Calculated properties

- As45Se38S17 glass (at.%): r²SCAN+rVV10 (remark: a learned potential made the glass) harmonic heat capacity (100 K) 0.237 J/(g K), harmonic heat capacity (150 K) 0.288 J/(g K), harmonic heat capacity (200 K) 0.314 J/(g K), harmonic heat capacity (250 K) 0.329 J/(g K), harmonic heat capacity (300 K) 0.338 J/(g K), harmonic heat capacity (400 K) 0.347 J/(g K)
- In2O3–ZnO–SnO2 glass (26.6 mol% In2O3, 41.8 mol% ZnO, 31.6 mol% SnO2): r²SCAN+rVV10 (remark: a learned potential made the glass) harmonic heat capacity (100 K) 0.179 J/(g K), harmonic heat capacity (150 K) 0.259 J/(g K), harmonic heat capacity (200 K) 0.319 J/(g K), harmonic heat capacity (250 K) 0.363 J/(g K), harmonic heat capacity (300 K) 0.394 J/(g K), harmonic heat capacity (400 K) 0.433 J/(g K)
- (In2O3)0.681(MgO)0.319 glass: r²SCAN+rVV10 (remark: a learned potential made the glass) harmonic heat capacity (500 K) 0.455 J/(g K), harmonic heat capacity (600 K) 0.468 J/(g K)
- As18S82 glass (at.%): r²SCAN+rVV10 (remark: a learned potential made the glass) harmonic heat capacity (100 K) 0.336 J/(g K), harmonic heat capacity (150 K) 0.430 J/(g K), harmonic heat capacity (200 K) 0.491 J/(g K), harmonic heat capacity (250 K) 0.530 J/(g K), harmonic heat capacity (300 K) 0.555 J/(g K), harmonic heat capacity (400 K) 0.584 J/(g K)
- amorphous Ni56B23Mo21: DFT-r2SCAN (remark: a learned potential made the glass) harmonic heat capacity (500 K) 0.422 J/(g K), harmonic heat capacity (600 K) 0.430 J/(g K)
- (Bi2O3)0.627(Al2O3)0.191(SiO2)0.182 glass: r²SCAN+rVV10 (remark: a learned potential made the glass) harmonic heat capacity (100 K) 0.141 J/(g K), harmonic heat capacity (150 K) 0.191 J/(g K), harmonic heat capacity (200 K) 0.228 J/(g K), harmonic heat capacity (250 K) 0.257 J/(g K), harmonic heat capacity (300 K) 0.278 J/(g K), harmonic heat capacity (400 K) 0.305 J/(g K)
- SiO1.85N0.1 glass: r²SCAN+rVV10 (remark: a learned potential made the glass; the cells have voids) harmonic heat capacity (100 K) 0.246 J/(g K), harmonic heat capacity (150 K) 0.396 J/(g K), harmonic heat capacity (200 K) 0.525 J/(g K), harmonic heat capacity (250 K) 0.634 J/(g K), harmonic heat capacity (300 K) 0.727 J/(g K), harmonic heat capacity (400 K) 0.870 J/(g K)
- amorphous Sb25As14Se61: r²SCAN+rVV10 (remark: a learned potential made the glass) harmonic heat capacity (100 K) 0.209 J/(g K), harmonic heat capacity (150 K) 0.242 J/(g K), harmonic heat capacity (200 K) 0.257 J/(g K), harmonic heat capacity (250 K) 0.264 J/(g K), harmonic heat capacity (300 K) 0.269 J/(g K), harmonic heat capacity (400 K) 0.274 J/(g K)
- Mg61Ta32Ni7 glass (at.%): DFT-r2SCAN (remark: a learned potential made the glass; the alloy has partly unmixed; some cells are partly ordered) harmonic heat capacity (500 K) 0.317 J/(g K), harmonic heat capacity (600 K) 0.319 J/(g K)
- (Al2O3)0.575(SiO2)0.425 glass: r²SCAN+rVV10 (remark: a learned potential made the glass) harmonic heat capacity (100 K) 0.234 J/(g K), harmonic heat capacity (150 K) 0.402 J/(g K), harmonic heat capacity (200 K) 0.549 J/(g K), harmonic heat capacity (250 K) 0.672 J/(g K), harmonic heat capacity (300 K) 0.771 J/(g K), harmonic heat capacity (400 K) 0.913 J/(g K)
- amorphous Ge20Se42Te38: r²SCAN+rVV10 (remark: a learned potential made the glass) harmonic heat capacity (100 K) 0.192 J/(g K), harmonic heat capacity (150 K) 0.222 J/(g K), harmonic heat capacity (200 K) 0.236 J/(g K), harmonic heat capacity (250 K) 0.244 J/(g K), harmonic heat capacity (300 K) 0.248 J/(g K), harmonic heat capacity (400 K) 0.253 J/(g K)
- Fe71Cr10Co5B14 glass (at.%): DFT-r2SCAN (remark: a learned potential made the glass) harmonic heat capacity (500 K) 0.479 J/(g K), harmonic heat capacity (600 K) 0.486 J/(g K)
- amorphous Ni50B33Mo17: DFT-r2SCAN (remark: a learned potential made the glass) harmonic heat capacity (500 K) 0.468 J/(g K), harmonic heat capacity (600 K) 0.479 J/(g K)
- In2O3–Ga2O3–Al2O3 glass (59 mol% In2O3, 22 mol% Ga2O3, 19 mol% Al2O3): r²SCAN+rVV10 (remark: a learned potential made the glass) harmonic heat capacity (100 K) 0.179 J/(g K), harmonic heat capacity (150 K) 0.264 J/(g K), harmonic heat capacity (200 K) 0.331 J/(g K), harmonic heat capacity (250 K) 0.381 J/(g K), harmonic heat capacity (300 K) 0.419 J/(g K), harmonic heat capacity (400 K) 0.467 J/(g K)
- (SiO2)0.773(Li2O)0.153(Na2O)0.074 glass: r²SCAN+rVV10 (remark: a learned potential made the glass) harmonic heat capacity (500 K) 1.09 J/(g K), harmonic heat capacity (600 K) 1.15 J/(g K)
- amorphous Si23Se77: r²SCAN+rVV10 (remark: a learned potential made the glass) harmonic heat capacity (100 K) 0.226 J/(g K), harmonic heat capacity (150 K) 0.275 J/(g K), harmonic heat capacity (200 K) 0.305 J/(g K), harmonic heat capacity (250 K) 0.324 J/(g K), harmonic heat capacity (300 K) 0.336 J/(g K), harmonic heat capacity (400 K) 0.350 J/(g K)
- Si0.61Al0.24Ca0.15O1.35N0.26 glass: r²SCAN+rVV10 (remark: a learned potential made the glass) harmonic heat capacity (500 K) 0.953 J/(g K), harmonic heat capacity (600 K) 1.01 J/(g K)
- (ZnO)0.35(SiO2)0.3(WO3)0.2(SnO2)0.15 glass: r²SCAN+rVV10 (remark: a learned potential made the glass) harmonic heat capacity (500 K) 0.525 J/(g K), harmonic heat capacity (600 K) 0.548 J/(g K)
- Ga10Ge15Se75 glass (at.%): r²SCAN+rVV10 (remark: a learned potential made the glass) harmonic heat capacity (100 K) 0.221 J/(g K), harmonic heat capacity (150 K) 0.265 J/(g K), harmonic heat capacity (200 K) 0.287 J/(g K), harmonic heat capacity (250 K) 0.299 J/(g K), harmonic heat capacity (300 K) 0.306 J/(g K), harmonic heat capacity (400 K) 0.313 J/(g K)
- (HfO2)0.785(Al2O3)0.105(ZrO2)0.11 glass: r²SCAN+rVV10 (remark: a learned potential made the glass) harmonic heat capacity (100 K) 0.125 J/(g K), harmonic heat capacity (150 K) 0.189 J/(g K), harmonic heat capacity (200 K) 0.242 J/(g K), harmonic heat capacity (250 K) 0.282 J/(g K), harmonic heat capacity (300 K) 0.312 J/(g K), harmonic heat capacity (400 K) 0.350 J/(g K)
- (B2O3)0.389(SiO2)0.319(CaO)0.292 glass: r²SCAN+rVV10 (remark: a learned potential made the glass; the cells have voids) harmonic heat capacity (100 K) 0.314 J/(g K), harmonic heat capacity (150 K) 0.468 J/(g K), harmonic heat capacity (200 K) 0.598 J/(g K), harmonic heat capacity (250 K) 0.708 J/(g K), harmonic heat capacity (300 K) 0.802 J/(g K), harmonic heat capacity (400 K) 0.951 J/(g K)
- (Ta2O5)0.429(ZrO2)0.571 glass: r²SCAN+rVV10 (remark: a learned potential made the glass) harmonic heat capacity (100 K) 0.141 J/(g K), harmonic heat capacity (150 K) 0.211 J/(g K), harmonic heat capacity (200 K) 0.265 J/(g K), harmonic heat capacity (250 K) 0.306 J/(g K), harmonic heat capacity (300 K) 0.337 J/(g K), harmonic heat capacity (400 K) 0.376 J/(g K)
- Co87P13 glass (at.%): DFT-r2SCAN (remark: a learned potential made the glass) harmonic heat capacity (500 K) 0.436 J/(g K), harmonic heat capacity (600 K) 0.440 J/(g K)
- amorphous C40Si36N24 at 2.122 g/cm³: r²SCAN+rVV10 (remark: a learned potential made the glass) harmonic heat capacity (500 K) 1.06 J/(g K), harmonic heat capacity (600 K) 1.13 J/(g K)